Al1 Co1 Ni1 (#216), (001) biaxial strain, ε = -1.5%; EAM (force field); volume: 13.2 Å³ per atom
Mo1 S2 Se2 W1 (#187), under uniaxial strain of -0.75% in the [1$\bar{1}$00] direction; r²SCAN+D3(BJ)-ATM; volume: 19.3 Å³ per atom
Al8P7As (Cm); GGA-PBEsol; volume: 21.3 Å³ per atom
Hg1 Pb1 S1 Se1 (#160), at 4 GPa; DFT-LDA; volume: 22.2 Å³ per atom
Co2IrPd2Si5 (P4mm); GGA-PBEsol; volume: 12.3 Å³ per atom
Ga1 In1 N2 (#156); MACE-MPA-0 (machine-learned potential); volume: 13.9 Å³ per atom
Ge5 Si3 (#8), (001) biaxial strain, ε = +1.5%; Tersoff (force field); volume: 22.1 Å³ per atom
Cd7 Hg1 S6 Te2 (#156); GGA-PBEsol; volume: 27.1 Å³ per atom